Calculated properties

crystal & symmetry & method & remark & alloy formation enthalpy from the P2/m parent compounds NbV₃O₈ and NbTa₃O₈ [meV per atom] \\
\hline
NbTaV₂O₈ & Pm & DFT-r2SCAN & doubtful: it includes the strain energy of another functional's geometry & -98.45 \\